Computed values

| Crystal | Case | Theory | Remark | Apparent activation energy relative to the gas-phase reactant [eV] |
|---|---|---|---|---|
| reaction Cu(dmap)2* → Cu(dmap)* + dmap* on Al-terminated θ-CuAl2(001) precovered with 3.8 CH3 per nm² | 1.83 nm² cell, dmap: 1-dimethylamino-2-propoxide | r2SCAN+rVV10//rev-vdW-DF2 | the same calculation in rev-vdW-DF2 missed its lab check on clean surfaces' barriers; the saddle has no imaginary mode on a rigid slab; the surface itself rearranges; the layer rearranges into a higher form than its reference, and a lower one may exist; the search may have missed a lower arrangement of the layer | -4.87 |
| dissociation of adsorbed CH4 into adsorbed CH3 and H on Mo(111) | - | RPBE//rev-vdW-DF2 | - | 0.89 |